First-principles data

Sb on the Si site near the interface of Si4O5N2 on Si(001) (distance to interface 2 = 1.2 Å, in a-Si4O5N2, nearest neighbors 1 × N, 3 × O) was studied in HSE06 (remark: one site in one model; this method missed its lab check), where its isotropic Sb-121 hyperfine coupling of the atom with the most spin (charge state 0) equals 3130.0 MHz.